Calculated properties

| Formula | Space group | System | lab value | Method | Remark | Result |
|---|---|---|---|---|---|---|
| NiCaSi2 | Cmmm, #65 | - | - | PET-OMat-S (machine-learned potential) | - | volume 16.9 A^3/atom |
| Al4InN5 | Imm2, #44 | - | - | r2SCAN | - | transverse acoustic velocity vT in polycrystalline form 5.115 km/s; elastic Debye temperature θD 754.2 K |
| AgGaKFrCl6 | F-43m, #216 | lattice fixed to that of FrKScAgCl6 | - | RS-DDH | - | calculated min. direct gap 3.463 eV; median of the optical transition energies 11.48 eV |
| FeRh4AuGa2 | P4/mmm | - | - | HSE06 | - | calculated band gap Eg 0.00 eV |
| VYOSe2 | C2/m, #12 | AFM stacking of FM (001) layers | - | HSE06 | - | maximum local spin moment 1.895 μ_B |
| Hg4S3Te | Pm, #6 | - | - | PBEsol | - | bulk modulus B0 53 GPa |
| Si | C2/m, #12 | (010) in-plane biaxial strain of +2.4% | unstrained Si (phase not stated): electron mass = 0.19 m_e (light electrons (smaller of two masses)) | rSCAN | - | electron band mass 0.27 m0 |
| La2STeH2 | P-3m1 | +2% uniaxial strain along [1-100] | - | PBEsol | - | electron band mass 0.31 m0 |
| AlAg2MgBa | F222, #22 | I-4m2-type ordering | - | PBEsol | - | average DOS within approximately ±0.4 eV of the Fermi level 0.591 states/eV per atom |
| HfNi4Si3 | Cmm2, #35 | - | - | r2SCAN | - | volume 13.1 A^3/atom |
| ZnHgMg2Te4 | Cm, #8 | - | - | HSE06 | - | calculated min. direct gap 1.752 eV; directional harmonic mean hole mass ⟨1/mh*⟩⁻¹ 0.383 m0 |
| HfZrS2Te2 | - | sheet, +0.5% uniaxial strain in its plane, at right angles to a shortest lattice vector | - | r2SCAN | doubtful: the k-mesh, or the interpolation on it, may be too coarse | minimum optical phonon frequency ω_min at the Γ point (imaginary modes negative) -107.3 cm-1 |